Q: What does WC give for LuY (space group #221) (remark: doubtful: it includes the strain energy of another functional's geometry)?
A: The energy relative to the P-6m2 phase is 151.9 meV atom⁻¹.

Q: What does EAM (force field) give for CsCl-type TiAl?
A: The energy relative to the P-6m2 phase is 10.42 meV atom⁻¹.

Task: estimate the LDA (VWN) result for rock-salt BN (remark: doubtful: it includes the strain energy of another functional's geometry).
Answer: energy relative to the P-6m2 phase 1665 meV atom⁻¹

Q: What does DFT (LDA) give for monoclinic InSe (remark: doubtful: it includes the strain energy of another functional's geometry)?
A: The energy relative to the P-6m2 phase is 2.76 meV atom⁻¹.

Q: What does MACE-MPA-0 (machine-learned potential) give for NiFe (space group #221)?
A: The energy relative to the P-6m2 phase is 46.39 meV atom⁻¹.

Q: What does MS2 give for GaS (space group #194) (started as wurtzite) (remark: doubtful: it includes the strain energy of another functional's geometry)?
A: The energy relative to the P-6m2 phase is 363.0 meV atom⁻¹.

Task: estimate the DFT-r2SCAN result for InAlN2 (space group #122).
Answer: energy relative to the P-6m2 phase -376.1 meV atom⁻¹

Task: estimate the GFN1-xTB (tight binding) result for InGaN2 (space group Pna21).
Answer: energy relative to the P-6m2 phase -242.2 meV atom⁻¹

Task: estimate the PET-OMAD-S (machine-learned potential) result for AuCu (space group #221).
Answer: energy relative to the P-6m2 phase -66.33 meV atom⁻¹

Q: What does MACE-MPA-0 (machine-learned potential) give for BeAl (space group #221)?
A: The energy relative to the P-6m2 phase is 11.27 meV atom⁻¹.

Q: What does WC give for TiCo (space group R-3m) (remark: doubtful: it includes the strain energy of another functional's geometry)?
A: The energy relative to the P-6m2 phase is -55.35 meV atom⁻¹.

Q: What does MACE-MPA-0 (machine-learned potential) give for YAgO2 (space group #194)?
A: The energy relative to the P-6m2 phase is -318.8 meV atom⁻¹.